Simulation summary

1. BSF [P21/m], V_F⁰ center, 24-atom cell: optB86b-vdW+SOC total magnetic moment per cell 0.999 μB, largest local spin magnetic moment μ_spin 0.377 μB, largest single-atom μ_orb (magnitude) 0.000 μB
2. SrO2 [Cmcm]: HSE06 hybrid DFT formation energy from the elements -1.89 eV atom⁻¹ [experimental value: SrO2 (I4/mmm): formation enthalpy -641.42 kJ/mol, or -2.216 eV/atom (298 K)]
3. LaZnGe2 [Cmcm]: r2SCAN meta-GGA (remark: doubtful: it includes the strain energy of another functional's geometry) formation energy from the elements -0.60 eV atom⁻¹
4. (101) Sc2PdCu2 surface [I4/mmm], 9.6 Å film: DFT-LDA (remark: doubtful: it includes the strain energy of another functional's geometry) surface energy σ 1.98 J m⁻²
5. (010) ordered Sn0.5Ge0.25Si0.25 surface [P21/m], 4.3 Å film, hydrogen-capped: DFT-LDA EA 3.39 eV
6. (100) RuNbO4 surface [P-421m], 7.2 Å film: SG4 surface energy σ 1.48 J m⁻²
7. Ba2LaRuO6 [P-1], Ge_O center (site 2 of 3), 1 in 18: DFT (PBEsol) (remark: not the ground state) largest local spin magnetic moment μ_spin 1.407 μB
8. Li2Sn2Se3 [P-1], Pb_Sn center, 1 in 10: r2SCAN meta-GGA average distance from the dopant site to its 5 nearest neighbors 3.046 Å
9. BeCN2 [I-4m2], (100) surface, 5.9 Å film: WC computed direct gap E_g,dir 4.436 eV
10. YNbN2O [Pmc21]: DFT (PBEsol) m_h* (harmonic average over directions) 0.897 m_0, arithmetic mean of the Voigt and Reuss shear moduli 67.35 GPa, VRH Young's modulus 179.4 GPa, polycrystalline Poisson's ratio ν (Hill average) 0.332, polycrystalline longitudinal sound velocity 6.753 km/s
11. D019 MoCo3, As_Mo center, 1 in 6: DFT (PBEsol) ΔE_sub 0.52 eV
12. CaZnIn [P-62m]: vdW-DF2 mean density of states in a window of roughly ±0.2 eV centred on E_F 0.634 states/eV per atom